DFT results

- HfZrO4 (#7), complex of a fluorine atom occupying an oxygen lattice site and an yttrium atom occupying a hafnium lattice site, polar orthorhombic phase, Hf and Zr in alternate (001) planes, charge +1, spin 1/2, on the O site with 2 Hf and 1 Zr at a mean 2.11 Å, about C1 symmetry, nucleus: Zr with 7 O at 2.09 to 2.26 Å, 2.12 Å from the atom with the most spin: HSE06 hybrid DFT (remark: a lower, rearranged state exists; the isotropic part lacks core polarization) axial hyperfine parameter b of ⁹¹Zr (defined by A∥ = a + 2b) 0.37 MHz
- monoclinic ZrO2, complex of a chlorine atom occupying an oxygen lattice site and a hydrogen interstitial, charge -1, spin 1/2, on the O site with 3 Zr at a mean 2.09 Å, about C1 symmetry, nucleus: Zr with 6 O at 2.12 to 2.30 Å and 1 Cl at 2.47 Å, with the most spin: HSE06 hybrid DFT (remark: hardly checked against measurements for such a metal; the orbital term is left out, and may be large; the isotropic part lacks core polarization) axial hyperfine parameter b of ⁹¹Zr (defined by A∥ = a + 2b) 11.7 MHz